Calculated properties

Li4NCl (R-3m, No. 166), negative charge carriers (e⁻) / HSE06+SOC / Seebeck coefficient at 600 K and a carrier concentration of 1e+18 cm⁻³ -576 μV/K / Seebeck coefficient at 600 K and a carrier concentration of 1e+19 cm⁻³ -379 μV/K / Seebeck coefficient at 600 K and a carrier concentration of 1e+20 cm⁻³ -192 μV/K / Seebeck coefficient at 600 K and a carrier concentration of 1e+21 cm⁻³ -65 μV/K
ScNbS4 (C2/m, No. 12), holes / HSE06+SOC / Seebeck coefficient at 600 K and a carrier concentration of 1e+18 cm⁻³ 5 μV/K / Seebeck coefficient at 600 K and a carrier concentration of 1e+19 cm⁻³ 324 μV/K / Seebeck coefficient at 600 K and a carrier concentration of 1e+20 cm⁻³ 235 μV/K / Seebeck coefficient at 600 K and a carrier concentration of 1e+21 cm⁻³ 87 μV/K
InP4N7 (Pmn2_1, No. 31), holes / HSE06+SOC / Seebeck coefficient at 600 K and a carrier concentration of 1e+18 cm⁻³ 736 μV/K / Seebeck coefficient at 600 K and a carrier concentration of 1e+19 cm⁻³ 537 μV/K / Seebeck coefficient at 600 K and a carrier concentration of 1e+20 cm⁻³ 340 μV/K / Seebeck coefficient at 600 K and a carrier concentration of 1e+21 cm⁻³ 152 μV/K
GaAlTe3 (Cc, No. 9), holes / r2SCAN+SOC (remark: The undoped crystal's own electrons and holes change the coefficient by 10 μV/K or more up to 10¹⁸ per cm³ at 900 K, and the second set's often at heavier doping and lower temperature too. Those values hang on the gap, and on giving electrons and holes the same relaxation time. r2SCAN usually makes a gap too narrow. HSE06 gives these bands a gap of 1.23 eV) / Seebeck coefficient at 600 K and a carrier concentration of 1e+18 cm⁻³ 554 μV/K / Seebeck coefficient at 600 K and a carrier concentration of 1e+19 cm⁻³ 359 μV/K / Seebeck coefficient at 600 K and a carrier concentration of 1e+20 cm⁻³ 187 μV/K / Seebeck coefficient at 600 K and a carrier concentration of 1e+21 cm⁻³ 74 μV/K
gallium tantalate (GaTaO4) (I4_1md, No. 109), holes / HSE06+SOC / Seebeck coefficient at 600 K and a carrier concentration of 1e+18 cm⁻³ 660 μV/K / Seebeck coefficient at 600 K and a carrier concentration of 1e+19 cm⁻³ 462 μV/K / Seebeck coefficient at 600 K and a carrier concentration of 1e+20 cm⁻³ 268 μV/K / Seebeck coefficient at 600 K and a carrier concentration of 1e+21 cm⁻³ 102 μV/K
Sr(SCN)2 (C2/c), electrons / r2SCAN+SOC / Seebeck coefficient at 600 K and a carrier concentration of 1e+18 cm⁻³ -769 μV/K / Seebeck coefficient at 600 K and a carrier concentration of 1e+19 cm⁻³ -570 μV/K / Seebeck coefficient at 600 K and a carrier concentration of 1e+20 cm⁻³ -372 μV/K / Seebeck coefficient at 600 K and a carrier concentration of 1e+21 cm⁻³ -172 μV/K
C10H16Li4N2O10 (P-1, No. 2), negative charge carriers (e⁻) / HSE06+SOC (remark: The electrons are so heavy that they may hop rather than move in bands, which the calculation assumes) / Seebeck coefficient at 600 K and a carrier concentration of 1e+18 cm⁻³ -769 μV/K / Seebeck coefficient at 600 K and a carrier concentration of 1e+19 cm⁻³ -571 μV/K / Seebeck coefficient at 600 K and a carrier concentration of 1e+20 cm⁻³ -371 μV/K / Seebeck coefficient at 600 K and a carrier concentration of 1e+21 cm⁻³ -163 μV/K
CuHgInTe3 (Cm, No. 8), negative charge carriers (e⁻) / HSE06+SOC / Seebeck coefficient at 600 K and a carrier concentration of 1e+18 cm⁻³ -209 μV/K / Seebeck coefficient at 600 K and a carrier concentration of 1e+19 cm⁻³ -89 μV/K
AgGaTeSe (Cc, No. 9), holes / HSE06+SOC / Seebeck coefficient at 600 K and a carrier concentration of 1e+18 cm⁻³ 526 μV/K / Seebeck coefficient at 600 K and a carrier concentration of 1e+19 cm⁻³ 334 μV/K / Seebeck coefficient at 600 K and a carrier concentration of 1e+20 cm⁻³ 180 μV/K / Seebeck coefficient at 600 K and a carrier concentration of 1e+21 cm⁻³ 82 μV/K
CaNiF6 (R-3), electrons / HSE06+SOC (remark: The electrons are so heavy that they may hop rather than move in bands, which the calculation assumes) / Seebeck coefficient at 600 K and a carrier concentration of 1e+18 cm⁻³ -873 μV/K / Seebeck coefficient at 600 K and a carrier concentration of 1e+19 cm⁻³ -674 μV/K / Seebeck coefficient at 600 K and a carrier concentration of 1e+20 cm⁻³ -476 μV/K / Seebeck coefficient at 600 K and a carrier concentration of 1e+21 cm⁻³ -277 μV/K
alpha-beryllium nitride, negative charge carriers (e⁻) / HSE06+SOC / Seebeck coefficient at 600 K and a carrier concentration of 1e+18 cm⁻³ -518 μV/K / Seebeck coefficient at 600 K and a carrier concentration of 1e+19 cm⁻³ -322 μV/K / Seebeck coefficient at 600 K and a carrier concentration of 1e+20 cm⁻³ -146 μV/K
ScPtBi (F-43m, No. 216), holes / HSE06+SOC / Seebeck coefficient at 600 K and a carrier concentration of 1e+18 cm⁻³ 15 μV/K / Seebeck coefficient at 600 K and a carrier concentration of 1e+19 cm⁻³ 71 μV/K / Seebeck coefficient at 600 K and a carrier concentration of 1e+20 cm⁻³ 116 μV/K
triclinic silver dimolybdate, negative charge carriers (e⁻) / HSE06+SOC / Seebeck coefficient at 600 K and a carrier concentration of 1e+18 cm⁻³ -755 μV/K / Seebeck coefficient at 600 K and a carrier concentration of 1e+19 cm⁻³ -556 μV/K / Seebeck coefficient at 600 K and a carrier concentration of 1e+20 cm⁻³ -359 μV/K / Seebeck coefficient at 600 K and a carrier concentration of 1e+21 cm⁻³ -169 μV/K
Ba2Mg3H10 (C2/m, No. 12), holes / r2SCAN+SOC / Seebeck coefficient at 600 K and a carrier concentration of 1e+18 cm⁻³ 731 μV/K / Seebeck coefficient at 600 K and a carrier concentration of 1e+19 cm⁻³ 532 μV/K / Seebeck coefficient at 600 K and a carrier concentration of 1e+20 cm⁻³ 335 μV/K / Seebeck coefficient at 600 K and a carrier concentration of 1e+21 cm⁻³ 140 μV/K
AlAsO4 (I-4), holes / HSE06+SOC (remark: The holes are so heavy that they may hop rather than move in bands, which the calculation assumes) / Seebeck coefficient at 600 K and a carrier concentration of 1e+18 cm⁻³ 929 μV/K / Seebeck coefficient at 600 K and a carrier concentration of 1e+19 cm⁻³ 731 μV/K / Seebeck coefficient at 600 K and a carrier concentration of 1e+20 cm⁻³ 532 μV/K / Seebeck coefficient at 600 K and a carrier concentration of 1e+21 cm⁻³ 333 μV/K
BaGeSi3O9 (P-6c2), holes / HSE06+SOC / Seebeck coefficient at 600 K and a carrier concentration of 1e+18 cm⁻³ 758 μV/K / Seebeck coefficient at 600 K and a carrier concentration of 1e+19 cm⁻³ 560 μV/K / Seebeck coefficient at 600 K and a carrier concentration of 1e+20 cm⁻³ 361 μV/K / Seebeck coefficient at 600 K and a carrier concentration of 1e+21 cm⁻³ 168 μV/K